formula & space group & case & theory & valence band maximum below the vacuum level [eV] \\
\hline
MgBe2P2 & P-3m1 & (11-20) surface, 5.4 Å film & LAK & 5.2 \\
lithia & P4_2/mnm & (001)-oriented surface, 9.2 Å thick film & HSE06 hybrid DFT & 5.8 \\
Zr2TiS3Se3 & - & sheet & DFT (PBEsol) & 5.6 \\
Zn2GaNO2 & Cmc2_1 & (100)-oriented surface, 14.4 Å thick film & HSE06 hybrid DFT & 6.3 \\